Computed values

With PBEsol on r2SCAN geometries, we obtain for interstitial Mo in amorphous TiSi2O6 (mean over cells' lowest sites) (remark: not checked against measurements; a learned potential made the glass; charge or spin leaves the guest in some cells; an electronic state is unsure) a charge-state transition level (+1/0) referenced to the VBM of 2.96 eV.
Calculations on the reaction N2H4(g) + C2H5* → N2H3* + C2H6(g) (exchange with a surface group; the molecule's H atom bonds to the surface group's C atom, and the rest of the molecule stays on the surface) at a surface Ga atom on otherwise clean GaN(11-20) surface (a neighbouring N bears H, 1.14 nm² cell) with r2SCAN+rVV10 yield a d(H–C) at the TS (bond formed) of 1.29 Å, a transition-state interatomic distance of the N–H bond broken in the reaction of 1.52 Å, a transition-state interatomic distance of the Ga–C bond broken in the reaction of 2.11 Å and a lower bound on the size of the imaginary frequency along the reaction coordinate at the TS of 855 cm⁻¹.
With LAK on r2SCAN geometries, we obtain for a Zn atom (bonded to 4 O; 3.64 Å from the defect) at interstitial H (charge +1; as a hydroxyl; nearest metals Zn at 2.3 Å, Zn at 2.5 Å, In at 2.6 Å, In at 2.9 Å and Zn at 2.9 Å) in amorphous In-Zn-O with In:Zn = 1:3 (remark: such values missed their lab check; a learned potential made the glass; includes a lasting rearrangement of the glass) a ⁶⁷Zn NQCC (C_Q) of 17.1 MHz.
With HSE06, we obtain for Si-site Au in zinc-blende SiGe (an ordered alloy, charge 0, spin 1/2, about Cs symmetry, nucleus: Si with 4 Ge at 2.38 to 2.41 Å, 2.38 Å from the atom with the most spin, mean of 2 alike) (remark: not the lowest state that a search found; the ground state is unsure; sensitive to the k-mesh; the isotropic part lacks core polarization) a Fermi-contact hyperfine coupling a for silicon-29 of -11.7 MHz and a b(²⁹Si) (A∥ = a + 2b) of -4.37 MHz.
Calculations on the band of the rock of BH2 bonded to Ge and Si (mixed with the bend of SiH bonded to three Si; one mode per cell) at the reacting site after the step BH3(g) + H* → BH2* + H2(g) (at a surface Ge atom next to Si) on H-terminated Si(001)-(2×1) (2.4 nm² cell) with r2SCAN+rVV10 (remark: not checked against measurements; the product may have lower forms) yield an integrated IR absorption intensity per cell, polarised along the surface normal of 0.1 km/mol.
Calculations on the band of the bend of CH bonded to two C and Hf (mixed with the C-C stretch of CH bonded to two C and Hf; the 3rd highest in wavenumber of 5 such; 8 modes per cell) at the reacting site after the step O-Hf(C5H5)2Cl* + H2O → O-Hf(C5H5)2(OH)* + HCl (earlier: HfCp2Cl2 binds at O-H and loses Cl as HCl) on alpha-cristobalite SiO2 (101) surface carrying 4.9 × 10¹⁴ single silanols/cm² (1.6 nm² cell) with PBEsol (remark: such values missed their lab check in r2SCAN+rVV10; another conformer than in r2SCAN+rVV10; the product may have lower forms) yield an intensity-weighted mean harmonic frequency of 1043 cm⁻¹.
Calculations on an H atom (neighbours Zn at 1.61 Å (which has 3 O), Ga at 1.79 Å (4 O); nearest O at 2.38 and 2.39 Å) at an O vacancy holding two H (charge 0; as two H on metals; the missing O was bonded to 1 Ga and 3 Zn; nearest metals Zn at 1.7 Å, Zn at 2.0 Å, Ga at 2.3 Å, Zn at 2.9 Å and Ga at 3.2 Å) in amorphous In-Ga-Zn oxide (In:Ga:Zn = 1:3:2) with HSE06 on r2SCAN geometries (remark: such values missed their lab check, which had only other elements; a learned potential made the glass) yield a quadrupolar coupling C_Q(²H) of 0.058 MHz and an electric field gradient asymmetry parameter of 0.51.
With r2SCAN, we obtain for Ga-site Cu in Ga3AlP4 (P-43m) (an ordered alloy) (remark: this charge state isn't settled) a Bader charge of the Cu atom in charge state 0 of 0.38 e.
With r2SCAN+rVV10, we obtain for a short-circuited SrNbO3/PbTiO3/SrNbO3 (001) capacitor with a tetragonal P4mm film and NbO2-terminated electrodes (17 cation planes thick, ending in PbO, cubic perovskite SrNbO3 strained to fit the film, started as one domain, polarity named as it started) (remark: not checked against measurements; the film split into two opposed domains, so its polarization and field are only means; the relaxation didn't fully converge; carriers spilled into the film in r2SCAN+rVV10, so barriers and fields reflect a pinned band edge, not the interface) a zero-field polarization along the film normal for the mid-film geometry of 23.7 μC cm⁻².
With r2SCAN+rVV10, we obtain for the reaction Ba(HCOO)* + F* + HCOOH(g) → Ba(HCOO)2* + HF(g) at a top Ba atom (originally bonded to 7 F) on BaF2(111) facet (1.48 nm² cell) (remark: not checked against measurements) a ΔE_rxn for the ligand-uptake step of 0.15 eV.
With r2SCAN+rVV10, we obtain for anatase TiO2 with 1 Sc for Ti and 1 Cl for O in 16 formula units (lowest arrangement found, stress-free, space group Pm, the ideal anatase cell's axes a ≤ b) (remark: not checked against measurements) a lattice constant a of 3.785 Å, a lattice constant b of 3.835 Å, a c-axis lattice constant of 9.608 Å, a volume per f.u. of 34.86 Å3 and a maximum lattice angle deviation from 90° of 0.3 °.
With B3LYP-D4/C-PCM, we obtain for the second transition state in the aqueous cleavage of the Ge-O bond of Ge(OH)3-OSiH3 (a cluster model of SiGe's oxide) by OH⁻ (2 further explicit waters, etchant at 1 mol/L, associative path; at this point: Ge-O breaks) a Ge-O bond distance (bond to the leaving group) of 2.599 Å and an abs(ν_imag) of 70 cm⁻¹.
With BEEF-vdW on rev-vdW-DF2 geometries, we obtain for an ordered monolayer of the carboxylic acid C7H6O2 (R-COOH → RCOO* + ½ H2, R = phenyl) on bare Pt(111) surface (3.75 molecules per nm², 1 per cell) (remark: this kind of calculation missed its lab check; such changes were mostly too negative) a work function shift ΔΦ on coating of -1.92 eV.
With PBEsol on HSE06 geometries, we obtain for a pair made of Al-site Zn and Al-site Hf in sapphire (aluminium oxide) (charge -1, spin 1/2, about C1 symmetry, nucleus: O with 3 Al at 1.82 to 1.94 Å and 1 Hf at 2.08 Å, 2.08 Å from the atom with the most spin) an a_iso(¹⁷O) of 2.09 MHz, an anisotropic part b of the ¹⁷O hyperfine interaction (A∥ = a_iso + 2b) of -4.87 MHz, an e²qQ/h for ¹⁷O of -2.46 MHz and a net unpaired spin inside the atomic Voronoi polyhedron of 0.064 electrons.
Calculations on a Zn atom (with a share of the trapped electrons; neighbours O at 1.95, 2.10 and 2.12 Å; nearest metal Zn at 2.51 Å; 2.79 Å from the defect) at interstitial H (charge -1; as a hydroxyl; nearest metals Zn at 2.4 Å, Zn at 2.4 Å, Zn at 2.5 Å, Ga at 2.6 Å and Zn at 2.8 Å) in amorphous Ga-Zn-O with Ga:Zn = 1:5 with r2SCAN (remark: not checked against measurements; a learned potential made the glass; metals trap two of the electrons, and in HSE06 such forms are almost never as stable as charge +1; without the cell's charged background, about 0.2 eV higher per unit of positive charge; with the core hole its sign may differ) yield a Zn 1s binding energy shift in the initial-state approximation, relative to the Zn mean in the pristine film of 0.59 eV and an initial-state Zn 1s core-level binding energy shift relative to the same atom in the defect-free structure of 0.75 eV.
Calculations on Li on Mg's site next to Ti on Mg's site in MgO (Fm-3m) (charge 0, spin 1/2, about Cs symmetry) with DD-PBE0 on HSE06 geometries yield a total spin-up minus spin-down population of the Li atoms of 0.00 electrons, a total spin-up minus spin-down population of the Mg atoms of 0.01 electrons, a total spin-up minus spin-down population of the O atoms of 0.10 electrons and a total spin-up minus spin-down population of the Ti atoms of 0.90 electrons.